{"formula": "Ba₂SrRuO₆ (barium strontium ruthenium oxide)", "sg": "I4/m", "case": "biaxial ε_∥ = -0.5%, (001) plane", "xc": "PET-OMat-S (machine-learned potential)", "remark": "not the ground state; without LO-TO splitting", "highest zone-center phonon frequency [cm⁻¹]": 694}
{"formula": "ordered Ge₀.₇Si₀.₃", "sg": "R3m", "case": "+2.4% (112̄0) biaxial strain, out-of-plane dimension fixed", "xc": "r²SCAN", "remark": "without LO-TO splitting", "highest zone-center phonon frequency [cm⁻¹]": 443}
{"formula": "AgZnIn₂ intermetallic", "sg": "Amm2", "xc": "PET-OMat-S (machine-learned potential)", "remark": "without LO-TO splitting", "highest zone-center phonon frequency [cm⁻¹]": 156}
{"formula": "LiTaTe₂ (lithium tantalum telluride)", "sg": "P6₃/mmc", "xc": "GGA-PBEsol", "remark": "without LO-TO splitting", "highest zone-center phonon frequency [cm⁻¹]": 341}
{"formula": "SrAg6F8", "sg": "R-3", "case": "+3% uniaxial strain along [1-100], other dimensions held", "xc": "r²SCAN", "remark": "without LO-TO splitting", "highest zone-center phonon frequency [cm⁻¹]": 347}
{"formula": "W₃Rh₂Pt intermetallic", "sg": "P3m1", "xc": "SevenNet-l3i5 (machine-learned potential)", "remark": "without LO-TO splitting", "highest zone-center phonon frequency [cm⁻¹]": 207}
{"formula": "Ga₂S₂Te", "sg": "I4₁md", "case": "+3% [100] uniaxial strain, lateral dimensions fixed", "xc": "GGA-PBEsol", "remark": "without LO-TO splitting", "highest zone-center phonon frequency [cm⁻¹]": 370}
{"formula": "LaIrH6", "sg": "R-3m", "case": "+2.4% biaxial strain in the (11-20) plane", "xc": "GGA-PBEsol", "remark": "without LO-TO splitting", "highest zone-center phonon frequency [cm⁻¹]": 2072}
{"formula": "MgAg₂PbS₄ (magnesium silver lead sulfide)", "sg": "P4̄2m", "xc": "PET-OMAD-S (machine-learned potential)", "remark": "without LO-TO splitting", "highest zone-center phonon frequency [cm⁻¹]": 336}
{"formula": "HgSc2SeTe3", "sg": "P1", "xc": "r²SCAN", "remark": "without LO-TO splitting", "highest zone-center phonon frequency [cm⁻¹]": 276}
{"formula": "RbK₂TlBr₄ (rubidium potassium thallium bromide)", "sg": "P2/m", "case": "biaxial ε_∥ = +2.4%, (001) plane", "xc": "r²SCAN", "remark": "without LO-TO splitting", "highest zone-center phonon frequency [cm⁻¹]": 125}
{"formula": "TiNbSe4", "sg": "P2/m", "case": "-1% biaxial strain in the (001) plane", "xc": "rVV10", "remark": "without LO-TO splitting", "highest zone-center phonon frequency [cm⁻¹]": 293}